Formula & System & Method & Result \\
\hline
gas-phase abstraction SiH(N(CH3)2)3 + F → SiH(N(CH2)(CH3))(N(CH3)2)2 + HF & - & ωB97X-D3(BJ) & length of the newly formed F–H bond in the second product 0.93 Å; F-H Mayer BO (bond formed, product 2) 0.97; Hirshfeld charge at the F center of the second product -0.22 e \\
transition state for gas-phase oxidative addition of HF to RhCl(CO)₂ to give RhHClF(CO)₂ & on the S = 0 spin surface & ωB97X-D3(BJ) & r(F–H) for the bond being broken 2.59 Å; Mayer bond index of the breaking F···H bond 0.00; r_Rh–F (forming bond) 1.92 Å; Mayer bond order of the incipient Rh···F bond 0.67; r_Rh–H (forming bond) 1.58 Å; Mayer bond order of the incipient Rh···H bond 0.64 \\
gas-phase oxidative addition of HF to PtCl₂(CO)₂ to form PtHCl₂F(CO)₂ & - & ωB97X-D3(BJ) & F–H distance in the product (broken bond) 2.45 Å; Mayer's bond order for the ruptured fluorine-hydrogen bond in the reaction product 0.00; distance between the newly bonded Pt and F atoms in the product 1.93 Å; Mayer bond order of the product's new platinum–fluorine bond 0.68; distance between the newly bonded Pt and H atoms in the product 1.53 Å; Mayer bond order of the product's new platinum–hydrogen bond 0.84 \\